Relaxed structures from a DFT study of these cases:
- a 2-atom Re cluster on monolayer 1T-PtSe2
- a single Re adatom on monolayer 1T-PtSe2
- a 3-atom Re cluster on monolayer 1T-PtSe2
- a 4-atom Re cluster on monolayer 1T-PtSe2
- a 5-atom Re cluster on monolayer 1T-PtSe2
- a 6-atom Re cluster on monolayer 1T-PtSe2

They can include metastable forms and reference structures, such as a clean host or a free molecule. Learned potentials proposed many of the starting structures, and made any amorphous part.

A slab (Pt16Re3Se32, net moment 3 μB), relaxed in PBEsol:
51
Lattice="14.8016 0 0 7.4008 12.8186 0 0 0 21.2933" pbc="T T F"
Se 3.642 2.114 1.911
Se 14.833 2.174 1.935
Se 9.254 11.844 1.869
Se 7.416 2.105 1.986
Se 11.133 2.135 2.038
Se 13.129 5.264 1.983
Se 7.344 8.573 2.02
Se 12.968 11.696 2.014
Se 20.322 11.733 2.023
Se 5.493 5.337 2.052
Se 9.279 5.39 2.102
Se 16.692 5.397 2.11
Se 11.092 8.459 2.113
Se 14.812 8.514 2.133
Se 16.668 11.7 2.065
Se 18.518 8.505 2.174
Pt 3.695 0.002 3.235
Pt 14.803 0.041 3.223
Pt 9.235 9.71 3.222
Pt 1.858 3.202 3.28
Pt 5.513 3.15 3.251
Pt 9.261 3.178 3.322
Pt 13.018 3.176 3.317
Pt 7.376 6.459 3.339
Pt 14.801 12.792 3.31
Pt 18.509 12.812 3.341
Pt 11.174 6.334 3.39
Pt 14.828 6.389 3.428
Pt 12.939 9.589 3.378
Pt 16.655 9.597 3.422
Pt 20.363 9.64 3.4
Pt 3.714 6.381 3.481
Se 1.852 1.061 4.533
Se 7.386 4.224 4.526
Se 5.529 1.041 4.564
Se 9.239 1.045 4.621
Se 12.984 1.054 4.609
Se 3.707 4.177 4.634
Se 11.067 10.719 4.569
Se 7.421 10.789 4.58
Se 11.087 4.225 4.729
Se 14.839 4.22 4.655
Se 12.938 7.439 4.71
Se 14.782 10.693 4.659
Se 18.508 10.706 4.69
Se 5.615 7.512 4.832
Se 16.655 7.476 4.764
Se 8.915 7.872 4.79
Re 10.017 6.106 5.922
Re 7.548 6.92 6.538
Re 8.244 4.832 6.73

A slab (Pt16Re3Se32, net moment 3 μB), relaxed in rev-vdW-DF2:
51
Lattice="14.8747 0 0 7.4374 12.8819 0 0 0 21.3984" pbc="T T F"
Se 3.659 2.117 1.883
Se 14.907 2.179 1.906
Se 13.199 5.288 1.948
Se 9.301 11.892 1.858
Se 7.455 2.117 1.972
Se 11.18 2.147 2.019
Se 5.534 5.359 2.032
Se 7.389 8.613 2.028
Se 13.031 11.753 1.997
Se 16.748 11.76 2.045
Se 20.423 11.789 2.008
Se 9.33 5.427 2.111
Se 16.774 5.42 2.071
Se 11.137 8.491 2.129
Se 14.885 8.562 2.109
Se 18.614 8.553 2.152
Pt 3.713 0 3.25
Pt 14.876 0.041 3.236
Pt 1.869 3.216 3.282
Pt 5.535 3.163 3.259
Pt 9.306 3.195 3.345
Pt 13.085 3.192 3.315
Pt 9.28 9.759 3.264
Pt 14.874 12.855 3.326
Pt 11.23 6.362 3.439
Pt 14.904 6.422 3.424
Pt 7.413 6.494 3.375
Pt 13.005 9.636 3.395
Pt 16.739 9.646 3.432
Pt 20.462 9.688 3.422
Pt 18.599 12.875 3.354
Pt 3.732 6.41 3.476
Se 5.554 1.048 4.609
Se 1.86 1.071 4.573
Se 13.047 1.065 4.647
Se 7.416 4.241 4.578
Se 11.129 10.777 4.627
Se 7.448 10.856 4.639
Se 9.285 1.047 4.667
Se 3.72 4.199 4.668
Se 14.915 4.243 4.683
Se 14.858 10.745 4.704
Se 18.597 10.76 4.737
Se 11.149 4.23 4.793
Se 13.024 7.479 4.76
Se 16.74 7.507 4.795
Se 5.63 7.54 4.887
Se 8.93 7.935 4.895
Re 10.059 6.133 5.974
Re 7.592 6.937 6.672
Re 8.29 4.838 6.804

A slab (Pt16Re3Se32, net moment 1 μB), relaxed in PBEsol:
51
Lattice="14.8016 0 0 7.4008 12.8186 0 0 0 21.2933" pbc="T T F"
Se 18.357 8.462 1.884
Se 9.303 11.78 1.87
Se 3.711 2.198 2.036
Se 14.774 2.301 2.007
Se 16.614 5.343 1.988
Se 11.231 8.439 2.006
Se 7.369 8.492 1.95
Se 14.785 8.512 1.988
Se 13.01 11.729 2.036
Se 20.29 11.75 1.95
Se 7.452 2.166 2.122
Se 5.601 5.346 2.076
Se 12.91 5.317 2.138
Se 16.681 11.791 2.076
Se 11.137 2.143 2.205
Se 9.275 5.369 2.205
Pt 0.019 0.001 3.113
Pt 9.261 9.63 3.112
Pt 20.246 9.552 3.161
Pt 3.714 0.007 3.283
Pt 16.647 3.248 3.342
Pt 14.797 6.407 3.326
Pt 18.472 6.388 3.275
Pt 12.987 9.588 3.342
Pt 16.619 9.598 3.275
Pt 7.425 0.006 3.376
Pt 5.568 3.222 3.376
Pt 7.388 6.453 3.424
Pt 18.533 12.785 3.425
Pt 9.272 3.217 3.476
Pt 12.984 3.217 3.482
Pt 11.128 6.432 3.482
Se 1.823 1.028 4.58
Se 5.545 1.065 4.633
Se 3.701 4.293 4.642
Se 5.468 7.504 4.582
Se 16.648 7.475 4.58
Se 7.16 10.544 4.587
Se 18.483 10.597 4.582
Se 11.053 10.678 4.579
Se 14.82 10.672 4.642
Se 13.132 0.947 4.738
Se 9.268 1.043 4.725
Se 7.388 4.3 4.724
Se 14.851 4.311 4.697
Se 13.009 7.501 4.697
Se 9.237 7.695 4.737
Se 11.118 4.282 4.801
Re 9.097 10.069 5.873
Re 7.718 12.457 5.875
Re 8.391 11.252 7.667

A slab (Pt16Re3Se32, net moment 1 μB), relaxed in rev-vdW-DF2:
51
Lattice="14.8747 0 0 7.4374 12.8819 0 0 0 21.3984" pbc="T T F"
Se 14.831 2.369 1.845
Se 11.328 8.441 1.844
Se 3.739 2.197 1.941
Se 16.738 5.4 1.899
Se 14.904 8.576 1.9
Se 9.301 11.81 1.932
Se 13.068 11.8 1.941
Se 7.488 2.176 2.035
Se 12.981 5.346 2.034
Se 5.648 5.397 2.038
Se 18.618 8.602 1.956
Se 16.796 11.854 2.038
Se 11.196 2.124 2.127
Se 9.296 5.413 2.126
Se 7.379 8.658 2.172
Se 20.483 11.723 2.172
Pt 0.052 0.078 3.151
Pt 16.726 3.275 3.245
Pt 13.058 9.628 3.248
Pt 9.391 9.666 3.151
Pt 3.737 0.011 3.258
Pt 7.461 0.009 3.328
Pt 5.598 3.236 3.329
Pt 3.713 6.432 3.275
Pt 14.889 6.45 3.255
Pt 16.724 9.661 3.275
Pt 9.32 3.234 3.412
Pt 13.052 3.24 3.401
Pt 11.192 6.462 3.397
Pt 7.428 6.477 3.462
Pt 20.382 9.621 3.544
Pt 18.62 12.857 3.463
Se 1.89 1.114 4.611
Se 5.576 1.072 4.613
Se 3.704 4.296 4.616
Se 14.928 4.337 4.637
Se 13.078 7.538 4.638
Se 16.73 7.512 4.581
Se 11.205 10.742 4.612
Se 14.87 10.722 4.617
Se 9.286 1.076 4.721
Se 7.434 4.284 4.721
Se 5.484 7.407 4.749
Se 18.453 10.708 4.75
Se 13.149 1.025 4.79
Se 11.178 4.308 4.767
Se 9.323 7.652 4.789
Re 9.1 10.113 5.724
Se 6.629 10.267 5.716
Re 7.733 12.484 5.723
Re 8.691 11.457 7.522

A slab (Pt16Re4Se32), relaxed in r2SCAN+rVV10:
52
Lattice="14.7368 0 0 7.3684 12.7624 0 0 0 21.2" pbc="T T F"
Se 3.658 2.109 1.917
Se 14.806 2.083 1.899
Se 7.339 8.607 1.93
Se 9.206 11.747 1.909
Se 7.395 2.101 1.988
Se 5.499 5.323 1.985
Se 9.201 5.291 2.007
Se 12.893 5.282 2.041
Se 16.573 5.333 2.012
Se 11.082 8.502 1.953
Se 14.762 8.506 2.025
Se 12.914 11.694 1.978
Se 16.592 11.688 2.047
Se 20.24 11.695 2.026
Se 11.077 2.141 2.06
Se 18.439 8.5 2.075
Pt 9.216 9.633 3.237
Pt 3.679 0.004 3.267
Pt 14.739 0.012 3.29
Pt 1.837 3.18 3.281
Pt 5.489 3.164 3.266
Pt 7.354 6.396 3.284
Pt 11.06 6.395 3.333
Pt 14.739 6.372 3.348
Pt 12.902 9.572 3.314
Pt 14.736 12.755 3.341
Pt 11.056 0.006 3.373
Pt 9.21 3.159 3.369
Pt 12.931 3.17 3.355
Pt 3.675 6.36 3.377
Pt 5.545 9.587 3.379
Pt 16.59 9.566 3.38
Se 9.209 7.523 4.516
Se 1.847 1.063 4.596
Se 5.501 1.064 4.624
Se 3.676 4.208 4.639
Se 7.309 4.171 4.592
Se 11.045 10.649 4.607
Se 7.412 10.664 4.636
Se 9.199 1.055 4.7
Se 12.928 1.061 4.668
Se 14.76 4.229 4.653
Se 5.566 7.423 4.748
Se 12.889 7.449 4.657
Se 16.573 7.429 4.698
Se 14.722 10.633 4.669
Se 18.432 10.636 4.714
Se 10.914 4.347 4.866
Re 7.461 4.659 6.943
Re 9.703 5.092 6.942
Re 6.71 6.825 6.935
Re 8.963 7.248 6.944

A slab (Pt16Re4Se32, net moment 1 μB), relaxed in r2SCAN+rVV10:
52
Lattice="14.7368 0 0 7.3684 12.7624 0 0 0 21.2" pbc="T T F"
Se 3.65 2.111 1.903
Se 14.809 2.084 1.887
Se 9.205 11.738 1.903
Se 7.394 2.107 1.971
Se 5.478 5.332 1.977
Se 9.228 5.303 2.007
Se 16.573 5.336 2.019
Se 7.33 8.548 1.97
Se 11.085 8.496 1.963
Se 14.76 8.502 2.038
Se 12.916 11.689 1.971
Se 16.594 11.684 2.04
Se 20.244 11.694 2.019
Se 11.08 2.144 2.055
Se 12.896 5.283 2.053
Se 18.437 8.497 2.084
Pt 5.484 3.164 3.247
Pt 9.213 9.621 3.243
Pt 0.005 0.01 3.284
Pt 3.678 0.003 3.254
Pt 1.835 3.18 3.281
Pt 7.352 6.389 3.296
Pt 11.071 6.395 3.349
Pt 12.9 9.573 3.321
Pt 14.738 12.758 3.326
Pt 11.059 0.003 3.366
Pt 9.206 3.169 3.356
Pt 12.933 3.168 3.354
Pt 3.676 6.359 3.386
Pt 14.739 6.372 3.363
Pt 5.54 9.59 3.383
Pt 16.587 9.567 3.384
Se 9.222 7.53 4.544
Se 1.848 1.06 4.587
Se 5.501 1.068 4.604
Se 3.678 4.199 4.638
Se 7.3 4.202 4.56
Se 7.413 10.664 4.636
Se 11.037 10.652 4.601
Se 9.199 1.062 4.682
Se 12.931 1.06 4.658
Se 14.76 4.223 4.657
Se 16.578 7.433 4.711
Se 12.89 7.456 4.676
Se 14.72 10.644 4.667
Se 18.433 10.64 4.711
Se 5.56 7.43 4.782
Se 10.917 4.339 4.865
Re 7.442 4.66 6.942
Re 9.684 5.079 6.942
Re 8.936 7.236 6.949
Re 6.684 6.821 6.974

A slab (Pt16Re4Se32, net moment 3.1 μB), relaxed in r2SCAN+rVV10:
52
Lattice="14.7368 0 0 7.3684 12.7624 0 0 0 21.2" pbc="T T F"
Se 3.684 2.253 1.93
Se 16.615 11.662 1.924
Se 20.227 11.662 1.924
Se 11.053 2.142 1.976
Se 7.386 2.152 1.954
Se 14.719 2.152 1.954
Se 5.518 5.36 2.04
Se 16.586 5.36 2.041
Se 7.373 8.489 2.03
Se 14.729 8.49 2.032
Se 18.421 8.521 1.957
Se 9.194 11.625 1.953
Se 12.912 11.624 1.953
Se 9.218 5.343 2.052
Se 12.887 5.343 2.053
Se 11.054 8.523 2.102
Pt 11.053 12.731 3.22
Pt 14.778 12.735 3.236
Pt 22.064 12.735 3.236
Pt 5.549 3.217 3.322
Pt 9.215 3.19 3.326
Pt 12.89 3.189 3.326
Pt 16.556 3.217 3.322
Pt 16.589 9.566 3.31
Pt 20.253 9.565 3.309
Pt 18.421 12.751 3.271
Pt 7.368 6.389 3.38
Pt 11.053 6.389 3.402
Pt 14.736 6.389 3.381
Pt 18.421 6.406 3.382
Pt 9.186 9.573 3.394
Pt 12.919 9.574 3.398
Se 1.805 1.033 4.493
Se 5.563 1.033 4.492
Se 9.213 1.038 4.604
Se 12.893 1.037 4.604
Se 18.421 10.641 4.615
Se 7.326 10.669 4.644
Se 14.78 10.67 4.646
Se 7.378 4.238 4.681
Se 11.053 4.226 4.678
Se 14.728 4.238 4.682
Se 9.202 7.45 4.731
Se 12.903 7.449 4.732
Se 5.521 7.469 4.688
Se 16.584 7.469 4.688
Se 3.685 4.172 4.768
Se 11.052 10.671 4.796
Re 2.272 0.955 6.884
Re 5.103 0.961 6.883
Re 3.684 2.775 6.865
Re 11.059 11.897 6.923

A slab (Pt16Re4Se32), relaxed in r2SCAN+rVV10:
52
Lattice="14.7368 0 0 7.3684 12.7624 0 0 0 21.2" pbc="T T F"
Se 8.927 11.522 1.6
Se 19.918 11.592 1.693
Se 3.727 2.431 1.846
Se 5.58 5.516 1.841
Se 16.55 5.51 1.78
Se 7.198 8.416 1.77
Se 14.781 2.127 1.941
Se 12.869 5.332 1.941
Se 14.737 8.517 1.897
Se 18.379 8.624 1.859
Se 11.002 2.151 1.967
Se 9.197 5.336 2.001
Se 11.063 8.553 1.958
Se 13.09 11.599 1.957
Se 16.485 11.774 1.999
Se 7.288 2.11 2.15
Pt 11.035 12.754 2.167
Pt 21.977 12.693 3.028
Pt 18.424 6.482 3.092
Pt 9.081 9.514 3.093
Pt 12.901 3.192 3.244
Pt 16.577 3.321 3.175
Pt 14.729 6.403 3.24
Pt 16.556 9.593 3.247
Pt 20.198 9.582 3.155
Pt 11.01 0.016 3.265
Pt 5.499 3.401 3.256
Pt 7.352 6.43 3.283
Pt 11.064 6.397 3.295
Pt 9.194 3.214 3.351
Pt 12.86 9.583 3.357
Pt 14.716 12.741 3.485
Re 9.62 11.977 4.134
Re 3.65 1.525 4.299
Se 12.95 1.026 4.498
Se 16.61 7.427 4.522
Se 5.481 7.484 4.549
Se 11.079 4.27 4.605
Se 14.748 4.253 4.553
Se 18.418 10.649 4.574
Se 7.419 10.679 4.605
Se 9.27 1.109 4.718
Se 7.353 4.326 4.667
Se 12.89 7.42 4.655
Se 9.362 7.623 4.695
Se 14.761 10.538 4.683
Se 3.629 3.954 4.841
Re 10.919 10.045 4.933
Se 5.787 0.818 5.307
Se 1.981 0.864 5.956
Re 11.316 12.183 6.021
Se 11.669 10.192 7.272

A slab (Pt16Re4Se32, net moment 1.9 μB), relaxed in r2SCAN+rVV10:
52
Lattice="14.7368 0 0 7.3684 12.7624 0 0 0 21.2" pbc="T T F"
Se 7.655 1.991 1.806
Se 3.685 2.136 1.925
Se 18.449 8.601 1.878
Se 16.61 11.714 1.909
Se 20.255 11.695 1.939
Se 14.654 2.078 1.988
Se 5.511 5.32 1.993
Se 16.534 5.393 1.967
Se 7.386 8.477 2.02
Se 14.71 8.462 2.029
Se 9.152 11.671 1.994
Se 12.948 11.658 1.954
Se 11.095 2.173 2.051
Se 9.192 5.294 2.107
Se 12.912 5.293 2.137
Se 11.044 8.467 2.059
Pt 5.635 3.101 3.092
Pt 16.566 3.22 3.216
Pt 18.4 6.514 3.24
Pt 16.588 9.597 3.246
Pt 11.061 0.001 3.283
Pt 12.896 9.561 3.345
Pt 20.273 9.592 3.28
Pt 14.804 12.738 3.27
Pt 22.057 12.741 3.335
Pt 11.06 12.755 3.267
Pt 9.223 3.145 3.387
Pt 12.908 3.154 3.436
Pt 7.324 6.369 3.388
Pt 11.043 6.361 3.425
Pt 14.752 6.392 3.429
Pt 9.202 9.553 3.359
Se 5.558 1.037 4.592
Se 1.871 1.091 4.621
Se 5.486 7.488 4.639
Se 14.762 10.634 4.63
Se 18.416 10.642 4.582
Se 11.056 10.655 4.638
Se 9.227 1.012 4.655
Se 12.871 1.008 4.695
Se 7.249 4.162 4.716
Se 3.426 4.635 4.74
Se 9.181 7.437 4.716
Se 12.89 7.46 4.735
Se 16.582 7.548 4.663
Se 7.35 10.622 4.666
Se 11.045 4.233 4.77
Se 14.811 4.177 4.817
Re 5.021 3.206 5.721
Re 2.311 2.951 6.027
Re 4.344 4.202 7.692
Re 3.583 2.136 7.758

A slab (Pt16Re4Se32), relaxed in r2SCAN+rVV10:
52
Lattice="14.7368 0 0 7.3684 12.7624 0 0 0 21.2" pbc="T T F"
Se 18.133 8.306 1.787
Se 11.088 8.453 1.929
Se 14.696 8.456 1.919
Se 16.553 11.685 1.947
Se 20.275 11.694 1.921
Se 7.35 2.156 2.036
Se 11.062 2.159 2.01
Se 14.745 2.2 2.023
Se 9.189 5.322 2.032
Se 12.87 5.32 1.973
Se 7.387 8.533 2
Se 9.282 11.723 1.965
Se 12.895 11.713 1.989
Se 3.679 2.154 2.096
Se 16.59 5.273 2.06
Se 5.522 5.355 2.094
Pt 20.119 9.505 3.035
Pt 16.514 9.518 3.248
Pt 7.37 0 3.319
Pt 11.053 6.372 3.323
Pt 14.715 6.363 3.302
Pt 9.291 9.568 3.286
Pt 12.905 9.553 3.278
Pt 18.405 12.745 3.276
Pt 7.402 12.756 3.255
Pt 5.532 3.217 3.404
Pt 9.207 3.201 3.355
Pt 12.891 3.223 3.354
Pt 16.575 3.209 3.438
Pt 7.384 6.432 3.387
Pt 18.376 6.392 3.385
Pt 11.088 12.76 3.366
Se 12.874 0.947 4.641
Se 9.217 1.05 4.641
Se 12.899 7.445 4.623
Se 16.518 7.457 4.646
Se 14.733 10.623 4.624
Se 18.389 10.587 4.58
Se 5.559 1.062 4.696
Se 7.388 4.28 4.71
Se 11.048 4.264 4.684
Se 14.707 4.281 4.707
Se 9.245 7.483 4.66
Se 5.516 7.596 4.702
Se 11.12 10.624 4.66
Se 7.733 10.793 4.73
Se 1.846 0.975 4.769
Se 3.698 4.274 4.767
Re 5.763 9.919 5.729
Re 8.195 12.28 6.658
Re 20.743 12.398 6.778
Re 6.729 10.357 7.756

A slab (Pt16Re4Se32, net moment 2 μB), relaxed in r2SCAN+rVV10:
52
Lattice="14.7368 0 0 7.3684 12.7624 0 0 0 21.2" pbc="T T F"
Se 7.348 2.187 1.94
Se 11.075 2.19 1.942
Se 9.217 5.395 1.89
Se 12.699 11.605 1.918
Se 20.452 11.605 1.921
Se 16.578 11.687 1.854
Se 5.498 5.29 2.021
Se 12.916 5.28 2.029
Se 7.372 8.544 1.951
Se 11.039 8.527 1.953
Se 14.682 8.473 1.981
Se 18.48 8.468 1.976
Se 3.707 2.094 2.142
Se 14.716 2.095 2.139
Se 16.577 5.269 2.069
Se 9.216 11.734 2.062
Pt 14.702 12.754 3.087
Pt 18.452 12.754 3.09
Pt 9.21 3.311 3.223
Pt 7.367 6.408 3.261
Pt 11.056 6.404 3.275
Pt 5.573 9.554 3.322
Pt 9.209 9.574 3.305
Pt 12.845 9.555 3.317
Pt 16.578 9.565 3.255
Pt 1.843 3.165 3.437
Pt 5.572 3.188 3.403
Pt 12.852 3.187 3.405
Pt 3.687 6.364 3.36
Pt 14.732 6.363 3.359
Pt 7.366 12.719 3.43
Pt 11.058 12.718 3.433
Se 7.404 4.321 4.635
Se 11.017 4.316 4.644
Se 9.207 7.446 4.595
Se 16.579 7.468 4.639
Se 14.753 10.673 4.582
Se 18.402 10.664 4.581
Se 9.224 1.387 4.698
Se 14.717 4.25 4.73
Se 3.706 4.253 4.729
Se 5.546 7.433 4.655
Se 12.878 7.436 4.658
Se 7.382 10.583 4.699
Se 11.036 10.58 4.698
Se 1.843 1.041 4.787
Se 5.684 0.972 4.779
Se 12.736 0.973 4.771
Re 15.157 12.701 5.877
Re 18.002 12.685 5.893
Re 15.46 12.684 8.085
Re 17.745 12.702 8.1

A slab (Pt16Re4Se32), relaxed in r2SCAN+rVV10:
52
Lattice="14.7368 0 0 7.3684 12.7624 0 0 0 21.2" pbc="T T F"
Se 7.639 2.022 1.774
Se 14.491 2.018 1.806
Se 20.232 11.675 1.849
Se 3.679 2.157 1.936
Se 18.416 8.477 1.935
Se 9.171 11.658 1.908
Se 12.929 11.652 1.897
Se 16.595 11.676 1.858
Se 11.061 2.184 2.006
Se 7.385 8.437 2.008
Se 14.725 8.429 2.013
Se 11.053 8.45 2.006
Se 9.173 5.293 2.098
Se 12.937 5.287 2.107
Se 16.674 5.327 2.189
Se 5.44 5.354 2.155
Pt 5.591 3.134 3.142
Pt 16.521 3.119 3.189
Pt 16.572 9.585 3.244
Pt 20.269 9.585 3.239
Pt 11.049 12.74 3.215
Pt 14.795 12.735 3.204
Pt 18.419 12.745 3.201
Pt 22.032 12.72 3.211
Pt 9.208 9.549 3.3
Pt 12.899 9.548 3.296
Pt 9.219 3.144 3.364
Pt 12.888 3.14 3.379
Pt 7.34 6.377 3.436
Pt 11.054 6.355 3.385
Pt 14.769 6.371 3.444
Pt 18.428 6.507 3.518
Se 5.552 1.025 4.524
Se 18.421 10.649 4.537
Se 1.82 0.984 4.575
Se 9.229 0.988 4.593
Se 12.867 0.98 4.604
Se 7.357 10.638 4.588
Se 11.055 10.641 4.583
Se 14.741 10.647 4.585
Se 7.27 4.164 4.748
Se 11.049 4.234 4.745
Se 9.226 7.457 4.695
Se 12.882 7.457 4.695
Se 5.593 7.6 4.726
Se 16.521 7.596 4.732
Se 14.828 4.159 4.758
Se 3.67 5.154 5.628
Re 2.367 3.074 5.732
Re 5.055 3.118 5.697
Re 3.533 1.683 7.258
Re 3.942 3.743 7.795

A slab (Pt16Re4Se32), relaxed in r2SCAN+rVV10:
52
Lattice="14.7368 0 0 7.3684 12.7624 0 0 0 21.2" pbc="T T F"
Se 18.144 8.307 1.781
Se 11.083 8.461 1.919
Se 14.695 8.454 1.908
Se 16.543 11.687 1.928
Se 20.305 11.704 1.94
Se 7.343 2.16 2.035
Se 11.055 2.154 2.007
Se 14.742 2.184 2.04
Se 9.176 5.326 2.031
Se 12.879 5.312 1.967
Se 7.39 8.53 2.007
Se 9.281 11.719 1.986
Se 12.884 11.722 1.992
Se 3.67 2.151 2.113
Se 16.595 5.268 2.065
Se 5.517 5.353 2.1
Pt 20.131 9.508 3.053
Pt 16.51 9.518 3.229
Pt 7.368 0.002 3.312
Pt 9.202 3.203 3.35
Pt 11.054 6.372 3.305
Pt 14.715 6.362 3.296
Pt 9.291 9.559 3.288
Pt 12.906 9.553 3.262
Pt 7.413 12.759 3.293
Pt 18.404 12.752 3.262
Pt 5.527 3.216 3.411
Pt 12.883 3.212 3.357
Pt 16.568 3.209 3.448
Pt 7.38 6.428 3.39
Pt 18.377 6.395 3.387
Pt 11.083 12.757 3.385
Se 18.39 10.593 4.532
Se 12.869 0.946 4.645
Se 9.217 1.048 4.63
Se 12.895 7.447 4.606
Se 16.513 7.462 4.638
Se 14.733 10.622 4.609
Se 5.563 1.059 4.701
Se 7.384 4.279 4.711
Se 11.044 4.268 4.673
Se 14.698 4.284 4.707
Se 9.25 7.472 4.655
Se 5.513 7.605 4.691
Se 11.13 10.608 4.657
Se 1.858 1.002 4.797
Se 3.695 4.279 4.773
Se 7.765 10.789 4.765
Re 5.764 9.976 5.739
Re 8.099 12.327 6.717
Re 20.643 12.423 6.772
Re 6.78 10.386 7.774

A slab (Pt16Re4Se32, net moment 2 μB), relaxed in r2SCAN+rVV10:
52
Lattice="14.7368 0 0 7.3684 12.7624 0 0 0 21.2" pbc="T T F"
Se 12.668 11.608 1.843
Se 20.535 11.591 1.815
Se 16.581 11.68 1.768
Se 14.652 8.449 1.881
Se 18.495 8.44 1.869
Se 7.395 8.492 1.909
Se 11.034 8.487 1.915
Se 5.533 5.24 2.016
Se 12.89 5.245 2.019
Se 9.213 5.258 1.997
Se 16.576 5.254 1.993
Se 9.204 11.743 2.044
Se 3.735 2.094 2.102
Se 14.689 2.09 2.102
Se 7.478 2.184 2.139
Se 10.929 2.192 2.137
Pt 18.414 12.703 3.039
Pt 16.588 9.536 3.115
Pt 14.771 12.687 3.059
Pt 5.578 9.544 3.231
Pt 12.843 9.55 3.241
Pt 3.691 6.35 3.283
Pt 7.362 6.392 3.279
Pt 11.058 6.387 3.286
Pt 14.73 6.355 3.287
Pt 9.213 9.558 3.263
Pt 1.841 3.159 3.373
Pt 5.572 3.184 3.433
Pt 12.847 3.178 3.427
Pt 7.363 12.719 3.395
Pt 11.069 12.719 3.389
Pt 9.201 3.291 3.585
Se 16.582 7.471 4.536
Se 14.769 10.603 4.491
Se 18.391 10.603 4.485
Se 5.515 7.45 4.6
Se 9.209 7.454 4.59
Se 12.903 7.451 4.605
Se 7.372 10.565 4.637
Se 11.046 10.575 4.644
Se 1.849 1.049 4.75
Se 5.699 0.965 4.724
Se 12.708 0.955 4.689
Se 3.67 4.26 4.685
Se 14.747 4.258 4.682
Se 7.295 4.401 4.758
Se 11.115 4.387 4.754
Re 17.762 12.657 5.65
Se 9.166 2.018 5.765
Re 15.185 12.711 5.784
Re 17.234 12.059 7.768
Re 14.991 12.411 7.981

A slab (Pt16Re4Se32, net moment 1 μB), relaxed in PBEsol:
52
Lattice="14.8016 0 0 7.4008 12.8186 0 0 0 21.2933" pbc="T T F"
Se 11.102 2.15 2.009
Se 3.7 2.188 2.008
Se 7.415 2.159 1.995
Se 14.788 2.159 1.996
Se 18.502 8.532 2.019
Se 9.241 11.69 2.014
Se 12.961 11.689 2.013
Se 16.694 11.7 1.952
Se 20.31 11.7 1.953
Se 5.537 5.375 2.088
Se 9.256 5.37 2.088
Se 12.947 5.37 2.088
Se 16.666 5.374 2.089
Se 7.408 8.531 2.074
Se 14.794 8.531 2.074
Se 11.101 8.573 2.148
Pt 14.846 12.792 3.245
Pt 22.158 12.792 3.246
Pt 3.7 -0.001 3.281
Pt 5.575 3.222 3.338
Pt 9.256 3.204 3.33
Pt 12.947 3.204 3.33
Pt 16.628 3.222 3.339
Pt 16.663 9.605 3.321
Pt 20.341 9.605 3.321
Pt 18.502 12.804 3.27
Pt 7.402 6.418 3.391
Pt 11.101 6.419 3.407
Pt 14.8 6.418 3.392
Pt 18.502 6.423 3.411
Pt 9.233 9.621 3.416
Pt 12.969 9.621 3.416
Se 1.779 1.051 4.511
Se 5.622 1.052 4.509
Se 9.256 1.043 4.577
Se 12.946 1.043 4.577
Se 11.101 4.247 4.649
Se 7.353 10.715 4.626
Se 14.849 10.716 4.625
Se 18.502 10.691 4.594
Se 3.701 4.187 4.747
Se 7.411 4.253 4.658
Se 14.791 4.253 4.659
Se 5.551 7.502 4.675
Se 9.247 7.486 4.708
Se 12.955 7.487 4.708
Se 16.652 7.502 4.675
Se 11.101 10.772 4.771
Re 3.703 2.74 6.818
Re 2.249 0.988 6.884
Re 5.16 0.99 6.884
Re 11.106 12.044 6.923

A slab (Pt16Re4Se32, net moment 1 μB), relaxed in rev-vdW-DF2:
52
Lattice="14.8747 0 0 7.4374 12.8819 0 0 0 21.3984" pbc="T T F"
Se 16.776 11.762 1.936
Se 20.412 11.762 1.936
Se 3.719 2.195 2.001
Se 7.452 2.17 1.985
Se 11.156 2.162 1.996
Se 14.86 2.17 1.986
Se 18.593 8.58 1.991
Se 9.286 11.751 2.005
Se 13.026 11.751 2.004
Se 5.566 5.397 2.069
Se 9.303 5.395 2.073
Se 13.009 5.395 2.073
Se 16.746 5.397 2.069
Se 7.442 8.571 2.051
Se 11.156 8.614 2.132
Se 14.87 8.57 2.051
Pt 9.302 3.221 3.35
Pt 16.746 9.653 3.331
Pt 20.441 9.653 3.331
Pt 11.156 12.879 3.309
Pt 14.923 12.854 3.267
Pt 18.593 12.868 3.286
Pt 22.264 12.854 3.268
Pt 5.603 3.239 3.358
Pt 13.01 3.221 3.35
Pt 16.709 3.239 3.359
Pt 7.438 6.45 3.404
Pt 14.874 6.45 3.404
Pt 11.156 6.452 3.424
Pt 18.593 6.458 3.416
Pt 9.275 9.667 3.428
Pt 13.036 9.667 3.428
Se 9.305 1.048 4.629
Se 13.007 1.048 4.63
Se 1.782 1.057 4.562
Se 5.656 1.057 4.561
Se 18.593 10.741 4.637
Se 7.448 4.278 4.708
Se 11.156 4.269 4.7
Se 14.864 4.278 4.709
Se 5.575 7.539 4.715
Se 16.737 7.539 4.716
Se 7.386 10.763 4.673
Se 14.926 10.763 4.672
Se 3.719 4.216 4.802
Se 9.291 7.524 4.755
Se 13.021 7.525 4.755
Se 11.156 10.817 4.829
Re 3.719 2.76 6.905
Re 2.257 0.998 6.96
Re 5.183 0.999 6.96
Re 11.158 12.106 7.009
